Computed values

Hf3NbN4 (C2/m); PET-OMat-S (machine-learned potential); volume: 12 Å³/atom
Zn₆AgAu (R-3m, #166); GGA-PBE; volume: 16 Å³/atom
GeO2 (R32); HSEsol; calculated band gap: 5.0 eV [experimental value: GeO2 (rutile, P42/mnm): band gap 4.68 eV]
VNiPd (P4/nmm, #129); BLYP; magnetic moment: 0.3 μB/atom
Zn₂CdMg₃O₆ (Cm, #8); MACE-MPA-0 (machine-learned potential); lowest optical phonon at the zone centre (negative if imaginary): 62.33 cm⁻¹
PtPdRb₄C₄ (C2/m, #12), +4.5% shear strain between [010] and [100]; rSCAN; calculated smallest direct gap: 1.375 eV
In₃Li (Pm-3m, #221); r²SCAN; volume: 23 Å³/atom
Ga₃In₄As₇ (R3m, #160), R3m order with 14% unlike pairs; WC; calculated band gap: 0.0 eV
Al₂Ca (I4/mmm, #139), on the lattice of CaMg2; GGA-PBE; density of states within about 0.2 eV of the Fermi level: 0.489 states/eV per atom
IrCu (P-6m2), +1.5% biaxial strain in the (0001) plane; r²SCAN; density of states within about 0.2 eV of the Fermi level: 1.228 states/eV per atom; mean Fermi velocity: 2.907 10⁵ m/s; energy relative to the unstrained cell: 9.443 meV/atom; mean in-plane stress, positive in tension: 7.121 GPa
TaSbO₅ (I4mm, #107), at 10 GPa; HSE06@PBE; calculated smallest direct gap: 3.748 eV
GaSc₂N₃ (P-3m1, #164), -1.2% biaxial strain in the (0001) plane; r²SCAN; strain normal to the (0001) plane: 0.522 %